Calculated properties

## AsNSr2Zn (P2_1/m, #11)
DFT (r2SCAN) results
highest lattice vibrational frequency: 643 cm⁻¹
frequency of the highest longitudinal optical (LO) mode at the Γ point: 643 cm⁻¹
DOS-weighted average phonon frequency ω_av: 186 cm⁻¹
Debye temperature from the first moment of the phonon density of states: 357 K
widest phononic band gap: 211 cm⁻¹
vibrational energy at 0 K: 34.7 meV per atom

## BaO9Si4 (P321, #150), at 600 K
DFT (r2SCAN) results
κ_L along a in a single 100 nm grain: 2.0 W/mK
single-grain lattice thermal conductivity κ_l (b axis, 100 nm grain): 2.0 W/mK
single-grain lattice thermal conductivity κ_l (c axis, 100 nm grain): 5.6 W/mK